DFT results

r²SCAN-D4/SMD//B3LYP-D4 gives the aqueous cleavage of the B-O bond of B(OH)F-OSi(OH)3 (a cluster model of borosilicate glass) by HF with HCl (3 further explicit waters, etchant at 1 mol/L, its parts already together, associative path) (remark: this method missed its lab check; rough, as its top isn't a saddle) a Gibbs free energy barrier at 25 °C (largest rise from the reactants or any preceding minimum, including off-path minima) of 32.2 kJ mol⁻¹ and a log10 of the pseudo-first-order Eyring rate constant per bond in s⁻¹ at 25 °C and 1 mol/L preassociated etchant of 7.1.
ωB97M-V/C-PCM//B3LYP-D4 predicts that Ta-O bond breaking by HF2⁻(aq) in Ta2O5 modeled as a TaO(OH)2-OTaO(OH)2 cluster (4 added explicit waters, c(etchant) = 1 mol/L, via initial addition of the new group to the metal) (remark: this method missed its lab check; the metal has fewer neighbors than in many solids, so may react far more easily than its film; the metal may hold too few waters; ωB97M-V's barriers on metals are below measured ones; forms with a further bridge, which can be much lower, were left out) has a Δ‡G at 25 °C (greatest increase from the reactants or any preceding local minimum) of 70.6 kJ mol⁻¹ and a log10 of the Eyring rate constant per bond (s⁻¹) at 25 °C and 1 M etchant of 0.4.
PBE0-D3(BJ)/SMD//B3LYP-D4 predicts that the aqueous cleavage of the Sc-O bond of ScF2(H2O)-OSc(OH)2(H2O) (a cluster model of Sc2O3) by H2O2 (keeping its O-O bond) (3 further explicit waters, etchant at 1 mol/L, a path on which the metal first binds the new group) (remark: this method missed its lab check; the metal has fewer neighbors than in many solids, so may react far more easily than its film; the metal may hold too few waters; ωB97M-V's barriers on metals are below measured ones; forms with a further bridge, which can be much lower, were left out) has a Δ‡G at 25 °C (greatest increase from the reactants or any preceding local minimum) of 36.6 kJ mol⁻¹ and a log10 of the Eyring rate constant per bond (s⁻¹) at 25 °C and 1 M etchant of 6.4.
r²SCAN-D4/SMD//B3LYP-D4 predicts that the aqueous cleavage of the Si-O bond of Si(OH)3-OSiH3 (a cluster model of SiO2) by H3PO4 (6 further explicit waters, etchant at 1 mol/L, an alternative to the lowest path found, associative path) (remark: this method missed its lab check) has a Δ‡G at 25 °C (greatest increase from the reactants or any preceding local minimum) of 65.6 kJ mol⁻¹.